Relaxed structures from a DFT study of Rh(acac)3 adsorbed on Rh(211) precovered with 5.6 O per nm²

They can include metastable forms and reference structures, such as a clean host or a free molecule. Learned potentials proposed many of the starting structures, and made any amorphous part.

A slab (C15H21O16Rh121), relaxed in rev-vdW-DF2 with the first 60 atoms held:
173
Lattice="13.4753 0 0 -2.6951 13.2031 0 0 0 30" pbc="T T F"
Rh 6.738 0 6
Rh -0.27 1.32 6
Rh 6.199 2.641 6
Rh -0.808 3.961 6
Rh 5.66 5.281 6
Rh -1.347 6.601 6
Rh 5.121 7.922 6
Rh -1.887 9.242 6
Rh 4.582 10.562 6
Rh -2.426 11.883 6
Rh 2.156 0.44 6.778
Rh 8.624 1.76 6.778
Rh 1.617 3.081 6.778
Rh 8.085 4.401 6.778
Rh 1.078 5.721 6.778
Rh 7.546 7.042 6.778
Rh 0.539 8.362 6.778
Rh 7.007 9.682 6.778
Rh 0 11.002 6.778
Rh 6.468 12.323 6.778
Rh 11.05 0.88 7.556
Rh 4.043 2.2 7.556
Rh 10.511 3.521 7.556
Rh 3.504 4.841 7.556
Rh 9.972 6.161 7.556
Rh 2.965 7.482 7.556
Rh 9.433 8.802 7.556
Rh 2.426 10.122 7.556
Rh 8.894 11.443 7.556
Rh 1.887 12.763 7.556
Rh 0 0 8.334
Rh 6.468 1.32 8.334
Rh -0.539 2.641 8.334
Rh 5.929 3.961 8.334
Rh -1.078 5.281 8.334
Rh 5.39 6.601 8.334
Rh -1.617 7.922 8.334
Rh 4.851 9.242 8.334
Rh -2.156 10.562 8.334
Rh 4.312 11.883 8.334
Rh 8.894 0.44 9.112
Rh 1.887 1.76 9.112
Rh 8.355 3.081 9.112
Rh 1.347 4.401 9.112
Rh 7.816 5.721 9.112
Rh 0.808 7.042 9.112
Rh 7.277 8.362 9.112
Rh 0.27 9.682 9.112
Rh 6.738 11.002 9.112
Rh -0.269 12.323 9.112
Rh 4.312 0.88 9.89
Rh 10.78 2.2 9.89
Rh 3.773 3.521 9.89
Rh 10.241 4.841 9.89
Rh 3.234 6.161 9.89
Rh 9.702 7.482 9.89
Rh 2.695 8.802 9.89
Rh 9.163 10.122 9.89
Rh 2.156 11.443 9.89
Rh 8.624 12.763 9.89
Rh 13.194 1.335 10.64
Rh 6.194 2.63 10.623
Rh 12.654 3.97 10.644
Rh 5.647 5.274 10.631
Rh 11.576 9.257 10.646
Rh 4.031 13.186 10.649
Rh 12.104 6.618 10.674
Rh 5.101 7.914 10.654
Rh 4.587 10.558 10.664
Rh 11.024 11.91 10.671
Rh 2.132 0.449 11.421
Rh 8.613 1.736 11.405
Rh 1.618 3.086 11.364
Rh 8.066 4.377 11.422
Rh 1.064 5.719 11.399
Rh 7.523 7.021 11.424
Rh 0.482 8.379 11.45
Rh 6.997 9.675 11.393
Rh -0.011 11.002 11.389
Rh 6.469 12.299 11.392
Rh 11.029 0.863 12.187
Rh 4.044 2.191 12.193
Rh 10.532 3.503 12.171
Rh 3.515 4.832 12.237
Rh 9.962 6.128 12.158
Rh 2.951 7.47 12.197
Rh 9.409 8.782 12.198
Rh 2.437 10.129 12.151
Rh 8.877 11.412 12.181
Rh 1.875 12.765 12.21
Rh 6.455 1.328 12.973
Rh -0.528 2.75 13.016
Rh 5.939 3.92 12.977
Rh 12.355 5.328 13.024
Rh 5.39 6.536 12.996
Rh 11.299 10.634 12.981
Rh 13.444 0.096 13.054
Rh 11.829 7.968 13.118
Rh 4.797 9.173 13.052
Rh 4.262 11.879 13.069
Rh 8.893 0.39 13.706
Rh 8.301 2.986 13.72
Rh 1.391 4.468 13.744
Rh 7.721 5.651 13.743
Rh 0.786 7.019 13.687
Rh 7.26 8.305 13.716
Rh -0.27 12.413 13.732
Rh 1.938 1.794 13.761
Rh 0.248 9.685 13.882
Rh 6.63 10.908 14.015
Rh 4.319 0.891 14.531
Rh 3.888 3.55 14.473
Rh 10.242 4.711 14.511
Rh 3.206 6.189 14.513
Rh 2.638 8.773 14.452
Rh 2.131 11.472 14.476
Rh 10.989 2.003 14.619
Rh 9.638 7.267 14.608
Rh 9.35 9.895 14.638
Rh 8.66 12.551 14.583
O 0.629 2.941 14.687
O 5.829 9.188 14.738
O -1.136 10.915 14.652
O 5.257 12.22 14.751
O 12.556 0.804 14.853
O 10.902 8.667 14.871
O 9.512 3.03 15.31
O 8.749 5.77 15.435
O 1.516 9.956 15.55
O 8.029 11.006 15.515
H 7.056 2.392 15.896
H 6.904 0.661 16.334
H -0.159 5.628 16.309
H 0.541 7.293 16.295
C 5.052 1.781 16.36
O 4.576 3.073 16.382
C 6.536 1.674 16.548
H 6.274 6.852 16.631
H -1.576 13.054 16.567
C 4.167 0.701 16.696
C 3.094 6.538 16.743
H 2.882 7.616 16.689
C 1.925 5.698 16.846
C 0.553 6.311 16.793
H 5.143 8.212 16.814
H 1.931 12.921 16.869
H -0.271 11.931 17.011
O 1.946 4.449 17.1
C 2.854 0.831 17.3
C 5.472 7.269 17.265
C -0.774 12.861 17.301
C 4.368 6.259 17.361
H 6.769 1.943 17.592
H 0.222 6.453 17.838
O 2.433 1.868 17.896
Rh 3.499 3.58 18.027
O 4.64 5.225 18.047
H 5.903 7.439 18.262
H -1.249 12.764 18.287
O 4.944 2.648 19.059
O 2.473 4.157 19.652
C 4.961 2.607 20.341
H 6.259 0.903 20.426
H 7.068 2.459 20.67
C 2.856 3.88 20.843
C 6.157 1.887 20.907
C 4.007 3.163 21.206
H 0.938 3.951 21.788
H 1.813 5.489 21.795
C 1.933 4.402 21.914
H 6.087 1.76 21.993
H 4.179 3.025 22.272
H 2.305 4.185 22.921
